| Crystal | Case | Functional | Remark | Trap energy E_T − E_V for the 0/-1 transition, with E_V of 4H-SiC [eV] | Trap energy E_T − E_V for the 0/-2 transition, with E_V of 4H-SiC [eV] | Trap energy E_T − E_V for the -1/-2 transition, with E_V of 4H-SiC [eV] |
|---|---|---|---|---|---|---|
| C on Si's site near the interface of SiO2 on 4H-SiC(1-100) | 1.3 Å into the 4H-SiC from interface 2, at a site bonded to 3 C + 1 O | HISS | one site in one model; one charge is only metastable; the same calculation in HSE06 missed its lab check | 4.36 | 4.22 | 4.07 |